Computed values

1. HfTi6Sn4 intermetallic [No. 166], (0001) surface plane, top layer Sn, then 3 Ti: r²SCAN work function 4.59 eV
2. HoCuAl intermetallic [No. 189], (10-10) surface plane, top layer Ho, then Cu: r²SCAN tensile surface stress averaged over directions 1.0 N/m
3. half-Heusler LiAlGe, point defect Li_Al: r2SCAN with HSE06 band edges transition level above valence band (0/-1) 0.02 eV, transition level below conduction band (0/-1) 0.40 eV, transition level above valence band (-1/-2) 0.08 eV, transition level below conduction band (-1/-2) 0.34 eV
4. (010)-oriented CsPO2S surface [No. 2], top layer S, then Cs, from the bulk band edges: HSE ionization energy 6.14 eV
5. zinc beryllium telluride ZnBe3Te4 [No. 215], point defect Te_i, under the most favorable growth conditions for the defect: r2SCAN with HSE06 band edges (remark: further charges may be stable) formation energy with Fermi level in mid gap 3.57 eV
6. barium silver bismuth phosphide BaAg2BiP [No. 129], (001) surface plane, top layer a half layer of Bi, then Ag: r2SCAN+rVV10 work function 3.99 eV
7. B2 ruthenium monosilicide, dilute-limit Al incorporation: r²SCAN (remark: it replaces Si) heat of solution at saturation -0.16 eV, change of volume 0.4 Å³ per solute atom
8. palladium(II) selenite [No. 12], point defect O_i: r2SCAN+rVV10 with HSE06 band edges (remark: further charges may be stable) transition level above valence band (+1/0) 0.66 eV, transition level below conduction band (+1/0) 1.53 eV, transition level above valence band (0/-1) 2.09 eV, transition level below conduction band (0/-1) 0.10 eV
9. Sr2MnWO6 [P21/c], (001) surface, ending in half a plane of Sr over O: r2SCAN+U moment within spheres of topmost atoms (Mn) 4.00 μB
10. FeB4 [Pnnm]: r²SCAN magnetic moment 0.04 μB per atom
11. (001)-oriented samarium ditelluride surface [No. 129], top layer Te, then Sm: r2SCAN+rVV10 work function 4.92 eV
12. manganese rhodium antimonide MnRhSb [No. 216], (100) surface plane, top layer Rh, then MnSb: r²SCAN work function 4.13 eV
13. CaSi(BO3)2 [No. 148], point defect B_Si: r2SCAN with HSE06 band edges (remark: further charges may be stable) transition level above valence band (+3/+2) 0.51 eV, transition level below conduction band (+3/+2) 7.34 eV, transition level above valence band (+2/+1) 1.56 eV, transition level below conduction band (+2/+1) 6.29 eV, transition level above valence band (+1/-1) 2.15 eV, transition level below conduction band (+1/-1) 5.70 eV
14. monoclinic ZrO2 [P21/c], Sm on Zr's site: r2SCAN with HSE06 band edges (remark: 4f levels left out) transition level above valence band (0/-1) 0.76 eV, transition level below conduction band (0/-1) 4.45 eV
15. CuInxSc1−xO2 (x = 0.733) [No. 166], chemically disordered alloy: r²SCAN mixing energy 11.8 meV/atom, interaction parameter 0.242 eV per shared site, density 5.92 g/cm³, volume above Vegard's law 0.2 %
16. YCuTeS [No. 14], point defect v_Te: HSE (remark: further charges may be stable) transition level above valence band (+2/0) 0.66 eV, transition level below conduction band (+2/0) 0.47 eV
17. B1 aluminium nitride, point defect S_N, under the most favorable growth conditions for the defect: r2SCAN with HSE06 band edges formation energy with Fermi level at valence band top (charge +1) 1.37 eV, formation energy with Fermi level at valence band top (charge 0) 6.88 eV, formation energy with Fermi level at valence band top (charge -1) 12.85 eV
18. Bi6VO12 [R-3], (21-34) surface, ending in 4 O over O: r²SCAN tensile surface stress averaged over directions -0.9 N/m
19. zirconium(IV) molybdate [No. 12], point defect Co_Zr: r2SCAN+rVV10 with HSE06 band edges (remark: further charges may be stable) emission width at 300 K (hole capture at charge -2) 0.55 eV
20. SrCa4Se5 [C2/m], (101) surface, ending in SrCa4Se5 over SrCa4Se5: r2SCAN+rVV10 outer atoms move out from slab middle (Se) 0.04 Å, outer atoms move out from slab middle (Ca) -0.10 Å, outer atoms move out from slab middle (Sr) 0.02 Å
21. strontium metaborate [No. 60], point defect Sr_i: r2SCAN with HSE06 band edges (remark: further charges may be stable) transition level above valence band (+2/+1) 5.08 eV, transition level below conduction band (+2/+1) 1.75 eV, transition level above valence band (+1/0) 5.38 eV, transition level below conduction band (+1/0) 1.45 eV
22. (100)-oriented K3CeP2S8 surface [No. 14], top layer P, then 2 S: r2SCAN+rVV10 surface energy 0.58 J/m²
23. CaCu2O4 [Pmna], (111) surface, ending in O over Cu: r²SCAN calculated gap at face 0.38 eV
24. barium zinc fluoride [No. 36], point defect v_Ba: r2SCAN with HSE06 band edges (remark: further charges may be stable) unpaired electrons (charge -1) 1, unpaired electrons (charge -2) 0.00
25. ilmenite-type calcium metastannate, point defect Li_Ca: r2SCAN with HSE06 band edges unpaired electrons (charge +1) 0.00, unpaired electrons (charge 0) 1, unpaired electrons (charge -1) 0.00
26. strontium palladium arsenide SrPdAs [No. 194], (0001) surface plane, top layer a half layer of Sr, then PdAs: r²SCAN surface energy 1.11 J/m²
27. Mo0.85Zr0.15S2 [R3m], random alloy: r2SCAN+rVV10 formation energy -1.03 eV per atom
28. clinopyroxene magnesium metagermanate [No. 15], point defect Li_Mg, Wyckoff 4e, fractional coordinates (0, 0.73, 0.25), defect formation energy minimized over allowed chemical potentials: r2SCAN with HSE06 band edges (remark: further charges may be stable) formation energy with Fermi level at valence band top (charge 0) 1.69 eV, formation energy with Fermi level at valence band top (charge -1) 3.14 eV
29. (130)-oriented SrBiO2Br surface [No. 63], top layer BiO2Br, then Sr, from the bulk band edges: HSE ionization energy 5.82 eV
30. CdS [P63mc], (21-30) surface, ending in half a plane of CdS over CdS, from the bulk band edges: r2SCAN+rVV10 ionization energy 6.34 eV; vs experiment: CdS (phase not stated): ionisation energy = 7.26 eV (photothreshold)
31. zinc-blende InP [F-43m], Se on P's site next to Sn on In's site: HSE net spin moment (charge +2) 0 μB, net spin moment (charge +1) 1 μB, net spin moment (charge 0) 0 μB
32. (10-14)-oriented Li16Ta2ON8 surface [No. 148], top layer Li2N, then Li: r²SCAN surface energy 1.27 J/m²